Computed values

Np4CaO12 (C2/m) | r2SCAN shifted to the HSE06 gap | calculated absorption onset relative to the band gap: 0.05 eV | direct absorption edge (α = 10 μm⁻¹): 3.11 eV | optical absorption coefficient for vertical transitions at a wavelength of 589 nm: 0.00 per μm | ideal solar cell efficiency η (thickness L = 0.5 μm, direct absorption): 11.1 %
Ir2ZnB2 (I4/mmm) | DFT (r2SCAN) | average QTAIM atomic volume of Ir: 16.8 Å3 | average QTAIM atomic volume of Zn: 10.4 Å3 | average QTAIM atomic volume of B: 5.8 Å3